Formula; System; Method; Remark; Product-state length of the newly formed Ru–Si bond [angstrom]
Si(100) (2×1) reconstructed surface with every dimer atom capped by one H; reaction Si-H* + Ru(EtCp)(dmpd) → Si-Ru(EtCp)* + Hdmpd (Ru(EtCp)(dmpd) = (2,4-dimethylpentadienyl)(ethylcyclopentadienyl)ruthenium), supercell area of 1.18 nm²; r2SCAN+rVV10; -; 2.22
hydrogen-terminated 4H-SiC(0001) surface with one H bonded to each topmost Si; reaction Si-H* + Ru(EtCp)2 → Si-Ru(EtCp)* + EtCpH (Ru(EtCp)2 = bis(ethylcyclopentadienyl)ruthenium), supercell area of 0.98 nm²; r2SCAN+rVV10; on the hexagonally stacked one of this polytype's two terraces; 2.43